{"compound": "tungsten(IV) sulfide", "space_group": "P63/mmc", "system": "+4.5% (0001) biaxial strain, out-of-plane dimension fixed", "method": "PBE+D3(BJ)", "average distance from each atom to its closest neighbor [Å]": 2.441, "d_min(W–first shell) [Å]": 2.441, "longest center-to-vertex distance in the W coordination polyhedron [Å]": 2.441}
{"compound": "LiBiBr4", "system": "sheet, both in-plane lattice constants changed by +0.5%", "method": "GGA-PBEsol", "average distance from each atom to its closest neighbor [Å]": 2.786, "vertical distance between the top and bottom atoms [Å]": 3.339, "d_min(Bi–first shell) [Å]": 2.821, "longest center-to-vertex distance in the Bi coordination polyhedron [Å]": 2.889}
{"compound": "Cd2SnGeO6", "space_group": "R3", "system": "keeping the Zn2SnGeO6 lattice", "method": "GGA-PBE", "average distance from each atom to its closest neighbor [Å]": 1.945, "average Cd-site bond length (3 nearest neighbors) [Å]": 2.143}
{"compound": "Cd4HgS5", "space_group": "I-4m2", "system": "strained +1.5% in shear between [100] and [001]", "method": "GGA-PBE", "average distance from each atom to its closest neighbor [Å]": 2.570, "d_min(Hg–first shell) [Å]": 2.593, "longest center-to-vertex distance in the Hg coordination polyhedron [Å]": 2.594}
{"compound": "ScNbGe2", "space_group": "Pmn21", "system": "keeping the ScNbSi2 lattice", "method": "GGA-PBE", "average distance from each atom to its closest neighbor [Å]": 2.574, "average Ge-site bond length (9 nearest neighbors) [Å]": 2.683}
{"compound": "TaSnS4", "system": "sheet", "method": "GGA-PBEsol", "average distance from each atom to its closest neighbor [Å]": 2.486, "vertical distance between the top and bottom atoms [Å]": 3.169, "length of lattice vector a [Å]": 3.450, "unit-cell parameter b [Å]": 6.128, "average Sn-site bond length (6 nearest neighbors) [Å]": 2.650}
{"compound": "Ba4PbTi5O15", "space_group": "P4/mmm", "system": "-1.5% axial strain along [110] at fixed cross-section", "method": "r²SCAN", "average distance from each atom to its closest neighbor [Å]": 2.138, "d_min(Ti–first shell) [Å]": 1.949, "longest center-to-vertex distance in the Ti coordination polyhedron [Å]": 2.006}
{"compound": "osmium(IV) sulfide", "space_group": "Pnnm", "system": "keeping the MnS2 lattice", "method": "GGA-PBEsol", "average distance from each atom to its closest neighbor [Å]": 2.190, "average Os-site bond length (6 nearest neighbors) [Å]": 2.255}
{"compound": "HfTi2Nb3C5N", "space_group": "Cm", "system": "+2.25% shear strain between [001] and [010]", "method": "GGA-PBEsol", "average distance from each atom to its closest neighbor [Å]": 2.157, "d_min(N–first shell) [Å]": 2.113, "longest center-to-vertex distance in the N coordination polyhedron [Å]": 2.309}
{"compound": "cesium thallium trichloride", "space_group": "Fm-3m", "system": "-3% (001) biaxial strain, out-of-plane dimension fixed", "method": "r²SCAN", "average distance from each atom to its closest neighbor [Å]": 2.858, "d_min(Cs–first shell) [Å]": 3.831, "longest center-to-vertex distance in the Cs coordination polyhedron [Å]": 3.890}
{"compound": "HfTaS2Te2", "system": "sheet, both in-plane lattice constants changed by -0.5%", "method": "r²SCAN", "average distance from each atom to its closest neighbor [Å]": 2.597, "vertical distance between the top and bottom atoms [Å]": 3.794, "d_min(Te–first shell) [Å]": 2.814, "longest center-to-vertex distance in the Te coordination polyhedron [Å]": 2.862}
{"compound": "L10 NiFe", "space_group": "P4/mmm", "system": "-4.5% (001) biaxial strain, out-of-plane dimension fixed", "method": "GGA-PBEsol", "average distance from each atom to its closest neighbor [Å]": 2.355, "d_min(Ni–first shell) [Å]": 2.355, "longest center-to-vertex distance in the Ni coordination polyhedron [Å]": 2.428}
{"compound": "aluminium monoselenide", "system": "sheet, ε = +1.5% along the shortest lattice translation, zero transverse strain", "method": "r²SCAN", "average distance from each atom to its closest neighbor [Å]": 2.462, "vertical distance between the top and bottom atoms [Å]": 3.152, "d_min(Se–first shell) [Å]": 2.462, "longest center-to-vertex distance in the Se coordination polyhedron [Å]": 2.476}
{"compound": "W2Mo5CrN8", "space_group": "Pm", "system": "-3% axial strain along [010] at fixed cross-section", "method": "GGA-PBEsol", "average distance from each atom to its closest neighbor [Å]": 2.108, "d_min(Mo–first shell) [Å]": 2.088, "longest center-to-vertex distance in the Mo coordination polyhedron [Å]": 2.193}
{"compound": "InBiSb4Se6Te3", "system": "sheet, +1.2% biaxial strain in its plane", "method": "GGA-PBEsol", "average distance from each atom to its closest neighbor [Å]": 2.834, "vertical distance between the top and bottom atoms [Å]": 7.075, "d_min(In–first shell) [Å]": 2.712, "longest center-to-vertex distance in the In coordination polyhedron [Å]": 2.717}
{"compound": "Zr4Cu4HgGe", "space_group": "Cmmm", "system": "+1% (010) biaxial strain, out-of-plane dimension fixed", "method": "GGA-PBEsol", "average distance from each atom to its closest neighbor [Å]": 2.620, "d_min(Zr–first shell) [Å]": 2.770, "longest center-to-vertex distance in the Zr coordination polyhedron [Å]": 3.262}
{"compound": "Pt2Se3Te", "space_group": "P3m1", "system": "-2.4% (0001) biaxial strain, out-of-plane dimension fixed", "method": "rev-vdW-DF2", "average distance from each atom to its closest neighbor [Å]": 2.595, "d_min(Te–first shell) [Å]": 2.694, "longest center-to-vertex distance in the Te coordination polyhedron [Å]": 2.694}
{"compound": "Li2HfWO6", "space_group": "C2", "system": "+1.6% axial strain along [001] at fixed cross-section", "method": "GGA-PBE", "average distance from each atom to its closest neighbor [Å]": 1.979, "d_min(O–first shell) [Å]": 1.919, "longest center-to-vertex distance in the O coordination polyhedron [Å]": 2.171}
{"compound": "MoSnS2Se2", "system": "sheet, keeping the ZrSnS2Se2 lattice", "method": "r²SCAN", "average distance from each atom to its closest neighbor [Å]": 2.495, "vertical distance between the top and bottom atoms [Å]": 2.931, "average Mo-site bond length (6 nearest neighbors) [Å]": 2.519}
{"compound": "CuAu-ordered GaAlN2", "space_group": "P-4m2", "system": "strained +3% in shear between [110] and [001]", "method": "GGA-PBEsol", "average distance from each atom to its closest neighbor [Å]": 1.901, "d_min(N–first shell) [Å]": 1.888, "longest center-to-vertex distance in the N coordination polyhedron [Å]": 1.956}
{"compound": "Mo3Fe3Al2", "space_group": "R-3m", "system": "keeping the Mo3Fe3Ga2 lattice", "method": "GGA-PBEsol", "average distance from each atom to its closest neighbor [Å]": 2.482, "average Al-site bond length (14 nearest neighbors) [Å]": 2.741}
{"compound": "MnNbCl6", "space_group": "P-31m", "system": "keeping the MnNbBr6 lattice", "method": "rev-vdW-DF2", "average distance from each atom to its closest neighbor [Å]": 2.438, "average Cl-site bond length (2 nearest neighbors) [Å]": 2.479}
{"compound": "LiMgSn", "space_group": "P63/mmc", "system": "keeping the LiHgSn lattice", "method": "GGA-PBE", "average distance from each atom to its closest neighbor [Å]": 3.006, "average Mg-site bond length (3 nearest neighbors) [Å]": 2.874}
{"compound": "SnF2", "space_group": "Fm-3m", "system": "on the lattice of PbF2", "method": "LDA", "average distance from each atom to its closest neighbor [Å]": 2.517, "average Sn-site bond length (8 nearest neighbors) [Å]": 2.517}
{"compound": "zinc silicon nitride", "space_group": "P-6m2", "system": "keeping the ZnGeN2 lattice", "method": "r²SCAN+rVV10", "average distance from each atom to its closest neighbor [Å]": 1.862, "average Si-site bond length (3 nearest neighbors) [Å]": 1.862}
{"compound": "Ti3MoSi3Ge", "space_group": "Pm", "system": "+3% (001) biaxial strain, out-of-plane dimension fixed", "method": "GGA-PBE", "average distance from each atom to its closest neighbor [Å]": 2.555, "d_min(Mo–first shell) [Å]": 2.611, "longest center-to-vertex distance in the Mo coordination polyhedron [Å]": 2.850}
{"compound": "CaHfNi2C2", "space_group": "P-4m2", "system": "-3% biaxial strain in the (001) plane, other dimensions held", "method": "LDA", "average distance from each atom to its closest neighbor [Å]": 1.934, "d_min(C–first shell) [Å]": 1.713, "longest center-to-vertex distance in the C coordination polyhedron [Å]": 1.713}
{"compound": "GeSb2Se2Te2", "system": "sheet, keeping the SnSb2Se2Te2 lattice", "method": "LDA", "average distance from each atom to its closest neighbor [Å]": 2.868, "vertical distance between the top and bottom atoms [Å]": 10.08, "average Ge-site bond length (6 nearest neighbors) [Å]": 2.921}
{"compound": "CdSnO2", "space_group": "P4/nmm", "system": "keeping the MgSnO2 lattice", "method": "PBE+D3(BJ)", "average distance from each atom to its closest neighbor [Å]": 2.212, "average Cd-site bond length (4 nearest neighbors) [Å]": 2.203}
{"compound": "NbMoPt6", "space_group": "P-6m2", "system": "+2% axial strain along [0001] at fixed cross-section", "method": "r²SCAN", "average distance from each atom to its closest neighbor [Å]": 2.733, "d_min(Pt–first shell) [Å]": 2.701, "longest center-to-vertex distance in the Pt coordination polyhedron [Å]": 2.878}
{"compound": "Ba2ScBiO6", "space_group": "P4/mmm", "system": "keeping the Ba2ScTaO6 lattice", "method": "GGA-PBE", "average distance from each atom to its closest neighbor [Å]": 2.220, "average Bi-site bond length (6 nearest neighbors) [Å]": 2.070}
{"compound": "VNiCu", "space_group": "Imm2", "system": "+3% axial strain along [001] at fixed cross-section", "method": "GGA-PBEsol", "average distance from each atom to its closest neighbor [Å]": 2.503, "d_min(Ni–first shell) [Å]": 2.503, "longest center-to-vertex distance in the Ni coordination polyhedron [Å]": 2.609}